{"formula": "Si-site S at the junction of amorphous Ti0.50Si0.50 with Si (wide sample no. 3, plane 1, site no. 7, local environment: 5 Ti, 2 Si)", "xc": "a tunnelling model on HSE06+SOC", "log10 of the contact resistivity in Ω cm²": -9.25}